We ran GGA-PBEsol on YGa2Sc9N12 (space group C2/m) (remark: doubtful: it includes the strain energy of another functional's geometry) and found that its energy of mixing from YSc3N4 and GaSc3N4 in the Cmmm structure is 13.65 meV/atom.